Crystal & Space group & System & Method & Remark & Result \\
\hline
Si-I & - & interstitial H atom adjacent to a substitutional Se dopant, charge 0, spin 1/2, about C3v symmetry, nucleus: Si with 4 Si at 2.35 to 2.36 Å, 3.76 Å from the atom with the most spin, mean of 6 alike & DD-PBE0 on HSE06 geometries & the cell is far too small for this state; the isotropic part lacks core polarization & isotropic ²⁹Si hyperfine parameter A$_{iso}$ -20.0 MHz; anisotropic ²⁹Si hyperfine constant b (A∥ = a + 2b) -0.88 MHz \\
CH3O adsorbed on Mo(321) precovered with 1.8 acac per nm² & - & 1.67 nm² cell, acac: acetylacetonate & r2SCAN+rVV10//rev-vdW-DF2 & the same calculation in rev-vdW-DF2 missed its lab check on clean surfaces; the layer has a lower arrangement that the search missed & reaction energy to form it from the gases CH$_4$, H$_2$O and H$_2$ -0.91 eV \\
α-quartz SiO$_2$ & - & interstitial H atom adjacent to a N substitutional on O, net spin 1 μB at charge +1 and 0 μB at charge 0 & HSE06 & - & (0/+) thermodynamic transition level above the valence band edge 1.21 eV; (0/+) thermodynamic transition level below the conduction band edge 6.61 eV \\
amorphous In-Ga oxide (In:Ga = 1:5) & - & Ga atom (bonded to 5 O; to 4 O without the defect; 2.29 Å from the defect) at interstitial H (charge -1; as a hydroxyl; nearest metals Ga at 2.3 Å, Ga at 2.7 Å, Ga at 2.7 Å, Ga at 2.7 Å and In at 2.8 Å) & r²SCAN & not checked against measurements; a learned potential made the glass; metals trap two of the electrons, and in HSE06 such forms are almost never as stable as charge +1; includes a lasting rearrangement of the glass; without the cell's charged background, about 0.2 eV higher per unit of positive charge; with the core hole its sign may differ & Ga 1s BE shift (initial state only) vs. mean Ga BE of the defect-free film -0.09 eV; Ga 1s binding energy shift without final-state effects, relative to the same atom in the absence of the defect 0.21 eV \\
baddeleyite-type HfO$_2$ & - & Y substitutional on Hf adjacent to a S substitutional on O, in its lowest form at each charge & HSE06 & not checked against measurements & defect relaxation volume in charge state +1 at E$_F$ = E$_{VBM}$ 15.9 Å³; relaxation volume (charge state +1, electron reservoir at the CBM) 16.0 Å³; formation energy shift per percent of tensile biaxial (001) strain, q = +1, at E$_F$ = E$_V$ -289 meV/%; dE_f/dε (uniaxial stress ∥ [100], tensile ε > 0, q = +1, E$_F$ = E$_{VBM}$) -160 meV/% \\
amorphous In-Zn oxide (In:Zn = 1:5) & - & H atom (neighbours Zn at 1.56 Å (which has 3 O), Zn at 1.93 Å (4 O), Zn at 2.07 Å (3 O); nearest O at 2.34 and 2.68 Å) at an O vacancy holding one H (charge -1; as H on metal; the missing O was bonded to 1 In and 3 Zn; nearest metals Zn at 1.6 Å, Zn at 1.9 Å, In at 2.1 Å, Zn at 2.5 Å and Zn at 3.1 Å) & LAK on r2SCAN geometries & such values missed their lab check, which had only other elements; a learned potential made the glass; it may ionize in a larger cell; metals trap two of the electrons, and in HSE06 such forms are almost never as stable as charge +1 & ²H quadrupole coupling C_Q (eQV_zz/h) 0.068 MHz; η (EFG) 0.37 \\
surface reaction cyclo[CH(SiI)CHCHCHCH]* → cyclo[CH(Si)CHCHCHCH]* + I* over the Si-terminated (110) plane of Mo$_5$Si$_3$ & - & - & r2SCAN+rVV10//rev-vdW-DF2 & not checked against measurements; a bond is so stretched that an adsorbate may be little more than its pieces & energy of reaction with all species adsorbed separately -0.38 eV \\
4H-SiC & P6$_3$mc, hexagonal & interstitial H atom adjacent to a Sc substitutional on Si, 4H polytype, charge 0, on the Si site with 4 C at 1.88 to 1.89 Å, atom: Sc with 4 C at 2.10 to 2.16 Å, part of the defect & HSE06 ΔSCF on r2SCAN geometries & such values missed their lab check, which had only other elements & Sc 2p core-level binding energy shift relative to substitutional Sc on the Si site in charge state -1 1.09 eV \\
AlH2(CH3O) adsorbed on Al-terminated D023-ZrAl3(110) & - & - & detailed balance with unit sticking on r2SCAN+rVV10//rev-vdW-DF2 & the same calculation in rev-vdW-DF2 missed its lab check on binding energies & log10(k$_{des}$/s⁻¹) at 200 °C -11.2; log10(k$_{des}$/s⁻¹) at 300 °C -6.2; log10(k$_{des}$/s⁻¹) at 400 °C -2.7 \\
a free-standing (110) film of 4 cation layers cut from rutile (P42/mnm) GeO2 & - & 2×1 cell, with 1 × (O replaced by 2 Cl) on each face per 36 Å² cell & LDA on r2SCAN+rVV10 geometries & not checked against measurements & specific surface energy (mean of both faces, relative to the crystal and free HCl and H2O at 0 K) 0.67 J/m^2; ΔE vs. bulk rutile (P42/mnm) and free HCl, H$_2$O, 0 K 188.1 meV per cation; reaction energy relative to the bare film per O replaced by 2 Cl, consuming HCl and releasing H$_2$O (negative if favorable) -1.347 eV; magnitude of the vacuum potential step across the slab 0.00 eV \\
hexagonal Os & P6$_3$/mmc, hexagonal & substitutional Re dopant & RPBE on r2SCAN geometries & not checked against measurements & dissolution energy of Re, referenced to bulk Re -0.33 eV \\
the gas-phase ligand exchange AlH2F + SiH4 → AlH3 + SiH3F & - & - & PBE0-D3(BJ)//ωB97X-D3(BJ) & not checked against measurements; the saddle lies below the separated products & activation enthalpy at 298 K relative to the separated reactants on the singlet surface 44.2 kJ mol⁻¹ \\
vitreous GeSe & - & reaction Ge-Se + NH3 → Ge-NH2 + H-Se of one molecule with one Ge-Se bond, at one 2.4 Å bond picked as typical, with the attacked Ge bonded to 4 Se, and the leaving Se to 2 Ge at an angle of 98° to the bond & r2SCAN+rVV10 & a learned potential made the glass; other bonds change too & change in zero-point energy on forming the prereaction complex from the gas-phase molecule and the empty glass 0.12 eV \\
amorphous indium gallium zinc oxide with an atomic ratio of In:Ga:Zn = 2:3:1 & - & Ga atom (bonded to 4 O; 3.49 Å from the defect) at an O vacancy holding one H (charge -1; as H on metal; the missing O was bonded to 2 In and 2 Ga; nearest metals Ga at 1.8 Å, In at 2.4 Å, Ga at 2.5 Å, In at 3.1 Å and In at 3.3 Å) & LAK on r2SCAN geometries & such values missed their lab check; a learned potential made the glass; it may ionize in a larger cell; metals trap two of the electrons, and in HSE06 such forms are almost never as stable as charge +1 & gallium-71 quadrupolar coupling C_Q 13.1 MHz \\
amorphous gallium zinc oxide with an atomic Ga:Zn ratio of 5:1 & - & H atom (neighbours Ga at 1.68 Å (which has 4 O), Ga at 1.81 Å (4 O); nearest O at 2.44 and 2.45 Å) at interstitial H (charge -1; as H on metal; nearest metals Ga at 1.7 Å, Ga at 1.8 Å, Ga at 2.8 Å, Ga at 3.0 Å and Ga at 3.6 Å) & r²SCAN & such values missed their lab check, which had only other elements; a learned potential made the glass; usually not the lowest form at this charge; includes a lasting rearrangement of the glass & ²H quadrupole coupling C_Q (eQV_zz/h) 0.067 MHz; η (EFG) 0.14 \\
reaction Ti(CH3)2Cp2* → Ti(CH3)2(Cp)* + (Cp)* on Si-terminated C54-TiSi2(111) precovered with 5.5 I per nm² & - & 1.82 nm² cell & rev-vdW-DF2 & DFT didn't follow the whole path & TS Ti···C distance (bond cleavage) 3.06 Å; imaginary frequency of the transition state (magnitude, rigid slab) 38 cm-1; total net Bader charge of the adsorbed species in the TS geometry -0.04 e; zero-point energy contribution to the forward activation barrier -0.08 eV \\
regular Si-Si bond with added 2 F near the interface of SiO2 on relaxed Si0.5Ge0.5(001) & - & 0.7 Å into the Si0.5Ge0.5 from interface 2 & HISS & one site in one model; one charge is only metastable; the same calculation in HSE06 missed its lab check & trap energy E$_T$ − E$_V$ for the +2/0 transition, with respect to the Si$_{0.5}$Ge$_{0.5}$ valence band -0.69 eV \\
(0001) surface of ruthenium with every fcc hollow occupied by one hydrogen atom & - & C atom (in C8H23N2Si; bonded to 2 H, N and C; C-N 1.50 Å, C-C 1.51 Å; one of 2 alike) of reacted SiH2(NEt2)2 (turned into C8H23N2Si (with H from the slab, on Ru)), coverage 0.63 per nm² & r2SCAN ΔSCF on r2SCAN+rVV10 geometries & not checked against measurements; other products may be lower & core-level C 1s binding-energy shift (relative to C bonded to 2 H, N and C in gaseous SiH2(NEt2)2, after adding the adsorbate-free surface's work function) 0.48 eV; initial-state part of the C 1s shift (relative to C bonded to 2 H, N and C in gaseous SiH2(NEt2)2, after adding the adsorbate-free surface's work function) 2.20 eV; final-state (screening) part of the C 1s shift (relative to C bonded to 2 H, N and C in gaseous SiH2(NEt2)2, after adding the adsorbate-free surface's work function) -1.72 eV \\
Nb interstitial in a-Ta$_{50}$Si$_{20}$N$_{30}$ & - & relaxed from the largest voids, mean over sites & r²SCAN & this method missed its lab check; a learned potential made the glass; single hops understate the barrier to diffusion & minimum migration energy for one hop 1.77 eV \\
amorphous InGaZnO4 of low density (5.24 g/cm³) & - & Ga atom (bonded to 4 O; 3.40 Å from the defect) at an O vacancy with one H 2.5 Å away (charge -1; as H on metal; the missing O was bonded to 2 In and 2 Zn; the metals nearest to the vacant site are In at 1.7 Å, Zn at 1.8 Å, In at 2.1 Å, Zn at 2.3 Å and Ga at 3.4 Å) & r²SCAN & such values missed their lab check; a learned potential made the glass; it may ionize in a larger cell; metals trap two of the electrons, and in HSE06 such forms are almost never as stable as charge +1 & gallium-71 quadrupolar coupling C_Q 24.1 MHz; η (EFG) 0.19 \\
amorphous form of ZrF$_4$ & - & reaction Zr(NMe2)4* → Zr vacancy + Zr(NMe2)4(g) at a top Zr atom (originally bonded to 6 F), 1.39 nm² cell & HSE06-D3(BJ)//r2SCAN+rVV10 & not checked against measurements; a state may be metastable; one site of one small amorphous model & desorption energy of the volatile etch product 2.44 eV \\
amorphous indium gallium zinc oxide with an atomic ratio of In:Ga:Zn = 3:1:1 & - & O vacancy holding one H (charge 0; as H on metal; the missing O was bonded to 2 In and 2 Zn; nearest metals Zn at 1.9 Å, In at 2.3 Å, In at 2.3 Å, Zn at 2.5 Å and Zn at 3.1 Å) & r²SCAN & not checked against measurements; a learned potential made the glass; it may ionize in a larger cell; this form is never the stable one in HSE06 & root-mean-square width of the entire electron spin resonance spectrum arising from indium, gallium and hydrogen hyperfine interactions 463.1 mT; rms width of the whole ESR spectrum from In, Ga and H hyperfine coupling with the dominant nucleus omitted 27.6 mT; unpaired-spin participation ratio relative to the cell size (about 170 atoms) 0.047 \\
amorphous indium gallium zinc oxide with an atomic ratio of In:Ga:Zn = 1:4:1 & - & O atom (bonded to 1 In, 2 Ga and 1 Zn at 1.92 to 2.44 Å), defect-free, quenched sample 7 & r²SCAN & such values missed their lab check; a learned potential made the glass; the sign means little, as η is near 1 & electric quadrupole coupling constant C_Q of the O-17 nucleus -2.81 MHz; η (EFG) 0.92 \\
surface reaction Cp_ad → cyclo[CCHCHCHCH]_ad + H_ad on RuAl(110) terminated by Al and Ru & - & - & rev-vdW-DF2 & this method missed its lab check & activation barrier relative to the adsorbed reactant 0.57 eV \\
unfunctionalized (0001) face of hexagonal La$_2$O$_3$ & - & B atom (in B2H6; bonded to 3 H, and to O of the surface) of reacted B2H6 (rearranged), coverage 0.83 per nm² & r2SCAN ΔSCF on r2SCAN+rVV10 geometries & not checked against measurements; other products may be lower & initial-state contribution to the B 1s core-level shift relative to B bonded to 4 H and B in gas-phase B$_2$H$_6$ -0.41 eV \\
cubic RhSi & P2$_1$3, cubic & B20 structure, in shear on (001) along [110], other stresses relaxed & PBEsol & - & true shear stress at a shear strain of 21% 16.1 GPa; true shear stress at a shear strain of 24.5% 15.5 GPa \\
cubic Ni$_3$Si & Pm-3m, cubic & K diffusion via vacancies, on Ni's site, paired with a vacancy of Ni & RPBE on r2SCAN geometries & not checked against measurements; activation energies built on it missed their lab check & migration barrier in all three dimensions 2.04 eV; E$_{saddle}$,max (solute hops) − E$_{min}$ (solute–vacancy pair) 2.04 eV \\
Ti2CN & I41/amd & Re migration by the vacancy mechanism, an ordered alloy, on Ti's site, paired with a vacancy of Ti & optB86b-vdW on r2SCAN geometries & the same calculation in r2SCAN missed its lab check; diffusion in real samples may be far faster & diffusion activation energy at the equilibrium vacancy concentration, bulk Ti reference 9.77 eV \\
elementary step SiHCl$_3$* → SiHCl$_2$* + Cl* on NbSi$_2$(10-12) (Si termination) with CH$_3$ pre-adsorbed at 7.8 per nm² & - & 1.53 nm² cell & r2SCAN+rVV10//rev-vdW-DF2 & the same calculation in rev-vdW-DF2 missed its lab check on clean surfaces' barriers; the surface itself rearranges; the barrier may be too high, as the path starts above the reactants' lowest state; the layer rearranges into a higher form than its reference, and a lower one may exist; may include a further rebuilding of the surface; the barrier may be too low, as DFT didn't follow the whole path & activation barrier relative to the adsorbed reactant 2.73 eV; reverse barrier height, E$_b$,rev, from products at infinite separation on the surface 2.81 eV \\
bare Ir(111) & - & band of the symmetric C-H stretch of CH2 bonded to C and Ir (mixed with the antisymmetric C-H stretch of CH3 bonded to C; one mode per cell) at the reacting site before the step Et* + H* → C2H6 (earlier: C2H6 dissociates at a bond to H), 1.0 nm² cell & PBEsol & not checked against measurements & out-of-plane IR intensity per cell 7.1 km/mol \\
gaseous Mn(SiH3)(CO)4 & - & name: tetracarbonyl(silyl)manganese & ωB97X-D3(BJ) & - & zero-point vibrational energy (ZPVE) 1.630 eV \\
PdSi & Pnma & free-standing 1.84 nm thick (001) film, 24 atomic layers, both faces Si-terminated and cut 0.73 Å above the next Pd layer, 300 K, current along [100] & PBEsol + non-self-consistent spin-orbit coupling on rescaled r2SCAN geometries & not checked against measurements & ballistic conductance normalised to width 10.2 G₀/nm; ballistic conductance per unit cross-sectional area 0.432 ×10¹⁵ S/m²; ratio of ballistic conductance per cross-sectional area to that of the bulk 0.719; conductivity normalised by its bulk value at the same constant τ 0.572 \\